Computed values

With RPBE//r2SCAN+rVV10, we obtain for the removal of one surface atom as H2O(g) on initially pristine α-Al2O3(1-102) with HF adsorbed at 1.6 nm⁻² (A = 1.22 nm² per surface cell) (remark: not checked against measurements; an upper bound) a removal energy (at the easiest site found, with any ligands taken from the surface) of 1.78 eV.
With r2SCAN molecular dynamics, we obtain for the recoil ejection of In from the surface of a-InGaZnO4 with OH (reconstructed) (In bonded to 6 O atoms of the slab and 2.19 Å lower than the highest atom, initial velocity along the outward normal, 1.16 nm² supercell, T = 0 K) (remark: not checked against measurements; may be off, as the trajectory didn't conserve energy well; it passes close to another atom; a learned potential made the glass; from the kinematics of one elastic head-on hit from behind, so not a sputtering threshold) a minimum He ion energy to give the threshold recoil of 76.6 eV, a minimum Ne ion energy to give the threshold recoil of 19.6 eV, a minimum Ar ion energy to give the threshold recoil of 13.0 eV, a minimum Kr ion energy to give the threshold recoil of 10.2 eV, a minimum Xe ion energy to give the threshold recoil of 10.0 eV and a minimum electron energy to give the threshold recoil of 380 keV.
With ωB97M-V/SMD//B3LYP-D4, we obtain for the breaking of the Al-O bond in a cluster model of Al2O3, Al(OH)F(H2O)-OAl(OH)2(H2O), on reaction with H3PO4 in the aqueous phase (3 extra explicit H2O, [etchant] = 1 M, incoming ligand coordinates to the metal first) (remark: this method missed its lab check; the metal has fewer neighbors than in many solids, so may react far more easily than its film; the metal may hold too few waters; ωB97M-V's barriers on metals are below measured ones; forms with a further bridge, which can be much lower, were left out) a gas-phase electronic part of the Gibbs energy barrier at 25 °C of 134.1 kJ/mol, a continuum solvation part of the Gibbs energy barrier at 25 °C of -74.4 kJ/mol, a zero-point part of the Gibbs energy barrier at 25 °C of -1.1 kJ/mol, a thermal enthalpy part of the Gibbs energy barrier at 25 °C of -3.2 kJ/mol and an entropic (-TΔS) part of the Gibbs energy barrier at 25 °C of 5.7 kJ/mol.
Calculations on a Zn atom (bonded to 4 O at 1.96 to 2.05 Å) in amorphous In-Zn mixed oxide with a molar In-to-Zn ratio of 1:2 (defect-free, melt-quenched sample 4) with r2SCAN with semicore states (remark: such values missed their lab check; a learned potential made the glass) yield a quadrupole coupling C_Q of ⁶⁷Zn of 18.1 MHz.